Simulation summary

bare Ni(111), N atom (in NH2; bonded to 2 H, and to 2 Ni of the surface) of the adsorbed product of the step NH3 → NH2* + H* (NH3 dissociates at a bond to H), coverage 1.20 per nm²
functional: r2SCAN+rVV10
remark: the product may have lower forms
d_N-H: 1.02 angstrom
shortest N–Ni_surf bond distance: 1.90 angstrom
N-Ni bond length to surface (max): 1.94 angstrom
height h above the top non-H atom of the adsorbate-free slab: 1.6 angstrom

AlN(101̄0) surface with every topmost Al capped by one NH₂ and every topmost N by one H, N atom (in CH6AlN2; bonded to H, N and Al; accepting 2 H bonds from N, donating an H bond to N) of the adsorbed product of the step N-AlMe2* + N2H4 → N-AlMe(NHNH2)* + CH4 (earlier: AlMe3 monomer binds at N-H and loses Me as CH4), coverage 1.08 per nm²
functional: r2SCAN+rVV10
remark: the product may have lower forms
d_N-H: 1.02 angstrom
nitrogen–nitrogen bond length: 1.45 angstrom
d_N-Al: 1.85 angstrom
smallest hydrogen–acceptor separation in hydrogen bonds donated to this atom by nitrogen: 2.05 angstrom
H···N hydrogen-bond length (as donor): 2.25 angstrom
height h above the top non-H atom of the adsorbate-free slab: 0.9 angstrom

Si(100)-(2×1), with one NH2 and one H on each dimer, and every NH2 on the same side of the row, surface N atom (bonded to 2 H and Si, and to Si of the adsorbate; donating an H bond to I, donating an H bond to N; level with the adsorbate-free surface's top heavy atom) beside reacted SiH2I2 (split into H2ISi (on N) and I (with no bond to the surface)), coverage 0.85 per nm²
functional: r2SCAN+rVV10
remark: other products may be lower
d_N-H: 1.05 angstrom
d_N-Si: 1.89 angstrom
d(N–Si_ads): 1.81 angstrom
H···N hydrogen-bond length (as donor): 1.92 angstrom
H···I hydrogen-bond length (as donor): 2.43 angstrom